DFT results

[r2SCAN] Mg3CrN4 (#31) (remark: signs depend on the cell's orientation): piezoelectric stress coefficient (e15) = 0.22 C/m², piezoelectric stress coefficient (e24) = 0.37 C/m², piezoelectric stress coefficient (e31) = 0.65 C/m², piezoelectric stress coefficient (e32) = 0.50 C/m², piezoelectric stress coefficient (e33) = -1.24 C/m²